Computed values

- CsAg3Se2 (space group P-3m1): DFT-PBEsol calculated smallest direct gap 2.065 eV
- rubidium hexafluorotantalate(V) (space group Fm-3m), +2% uniaxial strain along [111]: DFT-r2SCAN lattice constant a 9.442 Å, density 3.003 g/cm³, mean distance to the nearest neighbour 2.020 Å, shortest distance from F to its first shell of neighbours 1.907 Å, longest distance from F to its first shell of neighbours 1.907 Å, mean transverse strain -0.949 %
- HfCoCuSi2 (space group I-4m2): TM energy of formation -0.64 eV/atom
- BaSrCu2Ga2 (space group P-3m1): DFT-PBEsol density of states within about 0.2 eV of the Fermi level 0.899 states/eV per atom, Drude plasma energy (mean over directions) 4.689 eV, Drude plasma energy (in the basal plane) 5.184 eV, resistivity times mean free path, ρλ (mean over directions) 12.71 10⁻¹⁶ Ω m², resistivity times mean free path, ρλ (in the basal plane) 10.83 10⁻¹⁶ Ω m², resistivity times mean free path, ρλ (along c) 19.43 10⁻¹⁶ Ω m²
- Rb4Au4Se3S (space group Imm2): PET-OMAD-S (machine-learned potential) bulk modulus 14 GPa
- W5MoN6 (space group P3m1): DFT-PBEsol phonon-limited resistivity at 300 K 51.9 μΩ cm
- V3Ta5 (space group P4/mmm): r2SCAN+rVV10+SOC calculated band gap 0.00 eV
- Hg3SSeTe (space group Imm2): DFT-r2SCAN lowest optical phonon at the zone centre (negative if imaginary) 11.84 cm⁻¹